Simulation summary

crystal; case; functional; remark; ΔBE(Zn 2p) relative to the Zn mean in the defect-free film [eV]
glassy InGaZnO4; "Zn atom (with a share of the trapped electrons; neighbours O at 1.99, 2.00 and 2.02 Å; nearest metal Ga at 2.44 Å; 1.86 Å from the defect) at an O vacancy holding one H (charge -1; as H on metal; the missing O was bonded to 3 In and 1 Ga; nearest metals Ga at 1.5 Å, Zn at 1.9 Å, Ga at 2.2 Å, Zn at 3.2 Å and Ga at 3.3 Å)"; HSE06 ΔSCF on r²SCAN geometries; "not checked against measurements; a learned potential made the glass; metals trap two of the electrons, and in HSE06 such forms are almost never as stable as charge +1; without the cell's charged background, about 0.2 eV higher per unit of positive charge"; -0.47